{"compound": "an extra Co atom in amorphous Zn2SiO4", "system": "charge +2, mean over cells' lowest sites", "method": "r²SCAN", "remark": "this method missed its lab check; a learned potential made the glass", "nearest-neighbor distance of Co [angstrom]": 1.97}
{"compound": "Si", "space_group": "Fd-3m", "system": "interstitial Co at the 90° Shockley partial, Burgers vector 1/6⟨112⟩, line along ⟨110⟩, glide plane (111), core structure: glide set, with the single-period reconstruction, one defect per 15.4 Å of line", "method": "r²SCAN", "shortest interatomic distance from Co in the bulk crystal (charge state +1) [angstrom]": 2.41, "q_Löwdin(Co), bulk, defect charge +1 [e]": 0.77, "m_Hirshfeld(Co) in the bulk, q = +1 [μ_B]": 1.61}
{"compound": "interstitially incorporated Co in amorphous Sc2O3", "system": "charge 0 e, most stable site in each amorphous cell, cell-averaged", "method": "r²SCAN", "remark": "this method missed its lab check; a learned potential made the glass", "nearest-neighbor distance of Co [angstrom]": 1.87}
{"compound": "interstitially incorporated Co in amorphous AlN", "system": "charge 0 e, most stable site in each amorphous cell, cell-averaged", "method": "r²SCAN", "remark": "this method missed its lab check; a learned potential made the glass", "nearest-neighbor distance of Co [angstrom]": 1.90}